## gas-phase reaction [Hf(OH)4]2 → 2 Hf(OH)4
a collision-limit estimate on ωB97M-V//PBE0-D3(BJ) results
remark: not checked against measurements
upper-bound log10 k(p→∞) at 200 °C, with k in s⁻¹: 5.2
upper-bound log10 k(p→∞) at 300 °C, with k in s⁻¹: 8.0
upper-bound log10 k(p→∞) at 400 °C, with k in s⁻¹: 10.0

## gas-phase reaction ZnHCl → ZnH + Cl
a collision-limit estimate on ωB97M(2)//PBE0-D3(BJ) results
remark: not checked against measurements
upper-bound log10 k(p→∞) at 200 °C, with k in s⁻¹: -33.7
upper-bound log10 k(p→∞) at 300 °C, with k in s⁻¹: -25.0
upper-bound log10 k(p→∞) at 400 °C, with k in s⁻¹: -18.9

## the gas-phase reaction Ni(acac)2 → Ni(acac) + acac, acac: acetylacetonato
a collision-limit estimate on CCSD(T)//PBE0-D3(BJ) results
remark: not checked against measurements; a ground state's spin is unsure
upper-bound log10 k(p→∞) at 200 °C, with k in s⁻¹: -20.2
upper-bound log10 k(p→∞) at 300 °C, with k in s⁻¹: -12.8
upper-bound log10 k(p→∞) at 400 °C, with k in s⁻¹: -7.7

## gas-phase reaction BH2(NHMe) → BH2 + NHMe
a collision-limit estimate on PBE0-D3(BJ) results
remark: not checked against measurements
upper-bound log10 k(p→∞) at 200 °C, with k in s⁻¹: -43.1
upper-bound log10 k(p→∞) at 300 °C, with k in s⁻¹: -32.2
upper-bound log10 k(p→∞) at 400 °C, with k in s⁻¹: -24.6